Calculated properties

Within PET-OMAD-S (machine-learned potential), a Br-for-Te substitution (3-fold site) in Sn2Te3 in No. 166 (on 1 of 21 sublattice sites) (remark: doubtful: it includes the strain energy of another functional's geometry) is found to have an energy of substitution of -0.80 eV. As substituting for Te (site 3 of 6) in Cd4Hg3SeTe6 in P1 (1 in 12) was studied in r²SCAN+SOC, where its energy of substitution equals 1.22 eV. A Cd-for-Li substitution (13-fold site) in Li2Sb in No. 159 (on 1 of 36 sublattice sites) was studied in MACE-MPA-0 (machine-learned potential), where its energy of substitution equals 0.81 eV. Within LDA, Ir substituting for Al in L12 TiAl3 in Pm-3m (1 in 24) (remark: doubtful: it includes the strain energy of another functional's geometry) is found to have an energy of substitution of -2.13 eV. Al substituting for Si in TiSiC2 in P3m1 (1 in 9) was studied in r2SCAN, where its energy of substitution equals 1.03 eV. Within PBEsol, a Nb-for-Ga substitution in chalcopyrite AgGaSe2 (on 1 of 8 sublattice sites) is found to have an energy of substitution of 1.32 eV. Within r2SCAN, a W-for-Zr substitution (site 1 of 2) in ordered Hf0.5Zr0.375Ti0.125 in No. 31 (on 1 of 12 sublattice sites) is found to have an energy of substitution of 1.24 eV. An O-for-N substitution (site 4 of 4) in In2Ga3AlN6 in No. 146 (on 1 of 12 sublattice sites) was studied in PBEsol, where its energy of substitution equals -1.30 eV. A K-for-La substitution (next to 3 As, 2 Bi and 1 Te) in La6BiAs3Te2 in No. 2 (on 1 of 18 sublattice sites) was studied in HSE06, where its energy of substitution equals 2.39 eV. An O-for-C substitution (4-fold site) in Zr2Al2Si2C5 in No. 166 (on 1 of 15 sublattice sites) was studied in MACE-MPA-0 (machine-learned potential), where its energy of substitution equals -3.50 eV. A Ge-for-As substitution (site 2 of 3) in InAl5N3As3 in No. 8 (on 1 of 9 sublattice sites) was studied in HSE06 (remark: doubtful: it includes the strain energy of another functional's geometry), where its energy of substitution equals 2.01 eV. Within BEEF-vdW, a Te-for-Cl substitution (site 1 of 2) in Zr6NiCl15 in No. 229 (on 1 of 30 sublattice sites) is found to have an energy of substitution of 1.97 eV. Within PET-OMat-S (machine-learned potential), a Ni-for-In substitution in K2NaInBr4 in No. 10 (on 1 of 4 sublattice sites) is found to have an energy of substitution of 2.39 eV. Na substituting for Mg in MgAuBiTe3 in P21/m (1 in 4) was studied in HSE06, where its energy of substitution equals -0.45 eV. A La-for-Y substitution (next to 6 Se) in ordered YSe0.75S0.25 in No. 221 (on 1 of 16 sublattice sites) was studied in PET-MAD-S 1.6 (machine-learned potential), where its energy of substitution equals -0.20 eV. A Si-for-Sn substitution (site 2 of 2) in FeSn2 in No. 69 (on 1 of 24 sublattice sites) was studied in PBEsol, where its energy of substitution equals 0.22 eV. Within HSE06, a N-for-O substitution in Sr2ScRuO6 in No. 148 (on 1 of 18 sublattice sites) (remark: not the ground state; doubtful: the cell isn't fully relaxed) is found to have an energy of substitution of 4.28 eV. A Zn-for-In substitution in InAl2C in No. 194 (on 1 of 8 sublattice sites) was studied in WC (remark: doubtful: it includes the strain energy of another functional's geometry), where its energy of substitution equals 0.27 eV. Within HSE06, a Pt-for-Si substitution in Zn2SiO4 in No. 122 (on 1 of 4 sublattice sites) (remark: doubtful: it includes the strain energy of another functional's geometry) is found to have an energy of substitution of 11.30 eV. A P-for-Ge substitution (site 5 of 5) in ordered Ge2.5Si1.5C3 in No. 8 (on 1 of 20 sublattice sites) was studied in r²SCAN+SOC (remark: doubtful: it includes the strain energy of another functional's geometry), where its energy of substitution equals 0.47 eV. Within HSE06, a Fe-for-Si substitution (site 1 of 2) in two-layer pseudowollastonite (CaSiO3) in No. 15 (on 1 of 6 sublattice sites) is found to have an energy of substitution of 5.87 eV. Within r2SCAN, an As-for-N substitution in Hf6InN in No. 148 (on 1 of 4 sublattice sites) (remark: doubtful) is found to have an energy of substitution of 3.77 eV. Within PBEsol, Ti substituting for V (site 1 of 2) in V5MoSi2 in P-4m2 (1 in 20) is found to have an energy of substitution of 0.26 eV. S substituting for P in Cr4GeC2P in P-6m2 (1 in 4) was studied in PBEsol (remark: doubtful), where its energy of substitution equals 0.25 eV. Within SevenNet-l3i5+D3(BJ) (machine-learned potential), a Te-for-S substitution (next to 5 Ag) in Ba2LaAg5S6 in No. 12 (on 1 of 12 sublattice sites) is found to have an energy of substitution of 0.63 eV. A Lu-for-U substitution in USi3 in No. 221 (on 1 of 8 sublattice sites) was studied in r²SCAN+SOC (remark: doubtful: it includes the strain energy of another functional's geometry), where its energy of substitution equals 0.63 eV. Within rev-vdW-DF2, a P-for-Si substitution in β-WSi2 (on 1 of 18 sublattice sites) (remark: doubtful: it includes the strain energy of another functional's geometry) is found to have an energy of substitution of 1.03 eV. A Mo-for-Zr substitution (14-fold site) in Zr5Si3 in No. 69 (on 1 of 20 sublattice sites) was studied in r2SCAN, where its energy of substitution equals 0.16 eV. An I-for-Se substitution (site 3 of 4) in W3VSe8 in No. 187 (on 1 of 24 sublattice sites) was studied in r²SCAN+D3(BJ) (remark: doubtful: it includes the strain energy of another functional's geometry), where its energy of substitution equals 1.73 eV. A Br-for-Se substitution (site 3 of 3) in Mg2Zn4S3Se3 in No. 6 (on 1 of 6 sublattice sites) was studied in PBEsol, where its energy of substitution equals 1.33 eV. Within HSE06, C substituting for N (next to 3 Ta and 3 Ti) in Ti3TaAl2N2 in P3m1 (1 in 8) (remark: doubtful) is found to have an energy of substitution of 0.85 eV. Within r2SCAN, a Cu-for-Ru substitution in modified-fluorite RuO2 (on 1 of 8 sublattice sites) is found to have an energy of substitution of 2.03 eV.